DFT results

HSE06 run on (0 0 1)-oriented tetragonal Ti5CN4 surface (I4/mmm), d_slab = 10.6 Å finished: computed band gap = 0.00 eV